First-principles data

crystal, theory, shortest interatomic distance across the interface [Å], interface dipole barrier [eV]
P6222 NbSi2(0001) on P-1 In4Sn3O12(001), r²SCAN+rVV10, 1.69, -1.30